Computed values

Tm-Zn compound TmZn12 (I4/mmm, no. 139) by r²SCAN (remark: metallic, and in good metals electrons carry most of the heat) -> electronic thermal conductivity by Wiedemann Franz at 300 K 73 W/(m K), bulk over shear modulus 1.56, longitudinal sound speed 4.69 km/s, transverse sound speed 2.76 km/s, mean sound speed 3.06 km/s, Debye temperature 369 K, minimum lattice thermal conductivity 0.94 W/(m K)
hexagonal MnPtGa by r²SCAN (remark: metallic, and in good metals electrons carry most of the heat) -> electronic thermal conductivity by Wiedemann Franz at 300 K (PBEsol) 56 W/(m K), bulk over shear modulus 3.16, longitudinal sound speed 4.27 km/s, transverse sound speed 2.01 km/s, mean sound speed 2.27 km/s, Debye temperature 273 K, minimum lattice thermal conductivity 0.76 W/(m K)